First-principles data

1. pristine tungsten (110) substrate, surface W atom (bonded to 10 W, and to N and Si of the adsorbate; 0.1 Å above the adsorbate-free surface's top heavy atom) beside reacted SiH3(NiPr2) (split into C6H16NSi (on W) and H (on W)), surface coverage 0.88 nm⁻²: RPBE ΔSCF on r²SCAN+rVV10 geometries (remark: its lab check passed, but had no case like this; other products may be lower) BE(W 4f7/2) relative to the Fermi edge with single-line experimental calibration 31.29 eV, W 4f7/2 core-level shift with respect to the substrate line -0.10 eV